First-principles data

AgCu3O2 [R-3m] by DFT-PBEsol -> elastic-constant Debye temperature T_D 179.4 K
Cu2InO4Sc [P-3m1], biaxially strained by +2% in the (0001) plane by DFT (LDA) -> V/N 13 Å³/atom
N5NbTi4 [R-3m], -1.6% [0001] uniaxial strain by DFT-r2SCAN -> density of states within about 0.2 eV of the Fermi energy 0.431 states/eV per atom, ΔE vs. the undeformed cell 3.076 meV atom⁻¹, uniaxial stress (+ tensile, − compressive) -6.035 GPa
Hf2KLaO6 [Amm2], input structure: Amm2 (No. 38) by DFT-PBE (remark: doubtful) -> average electron effective mass 0.78 m₀
Mo2SSe3 [P3m1], -1.5% biaxial strain in the (0001) plane by PBE+D3(BJ) -> static k value 14
ordered Zr0.5Ti0.5Si2 [Amm2], ε_biax = +2.4% in the (001) plane, all other strains zero by DFT (LDA) -> density of states within about 0.2 eV of the Fermi energy 0.265 states/eV per atom
CsPbBr3 [Amm2] by PBE+D3(BJ) (remark: doubtful: it includes the strain energy of another functional's geometry) -> E_form -1.5 eV per atom
copper hydride (CuH) [P6_3mc] by PBE+D3(BJ) -> G_H 35.22 GPa, E_Hill 96.71 GPa, C11 173.1 GPa, C12 105.5 GPa, C13 102.8 GPa
Ag4NiPdSn2 [Pm], biaxially strained by +1% in the (001) plane by DFT-PBEsol -> maximum first-shell Sn–neighbour separation r_max 3.103 angstrom, strain perpendicular to the (001) plane -1.269 %
ordered InSe0.5S0.5 [P-6m2] by DFT-r2SCAN (remark: doubtful: it includes the strain energy of another functional's geometry) -> E_form -0.7 eV per atom
Cu2PbSe4Sn [I-4], in the Cu2PbGeSe4 lattice by DFT-PBE -> average distance from each atom to its closest neighbor 2.501 angstrom, Sn-site bond length averaged over the 4 nearest neighbours 2.606 angstrom
NbWS2Se2 [P3m1] by PBE+D3(BJ) -> density of states within about 0.2 eV of the Fermi energy 0.461 states/eV per atom
O6Pb2SbTa [Amm2] by DFT-PBEsol -> V/N 15 Å³/atom
antifluorite magnesium plumbide, at 4 gigapascals by DFT-PBEsol -> calculated band gap 0.0 eV
Pb2S4SeZn3 [Imm2] by DFT-PBE -> average electron effective mass 1.59 m₀
O4SbY [I4_1/amd] by MACE-MPA-0 (machine-learned potential) -> lowest optical-branch frequency at the BZ center (negative for an imaginary mode) 67.35 cm-1